First-principles data

| formula | method | remark | energy change on segregation from the lowest-energy site in bulk Rh (negative if energetically favourable) [eV] |
|---|---|---|---|
| molybdenum diffusing along a symmetric Σ3 (112)[1-10] tilt boundary in FCC rhodium | PBEsol | the same calculation in r2SCAN missed its lab check | -0.07 |